Calculated properties

| compound | case | method | remark | quadrupolar coupling constant of ⁹¹Zr [MHz] |
|---|---|---|---|---|
| monoclinic zirconium dioxide | Tc_Zr defect, charge -3, spin 1, about C1 symmetry, nucleus: Zr with 7 O at 2.13 to 2.30 Å and 1 Tc at 2.71 Å, 2.71 Å from the atom with the most spin | PBEsol on HSE06 geometries | not checked against measurements; this charge is never the stable one; the ground state is unsure | 27.9 |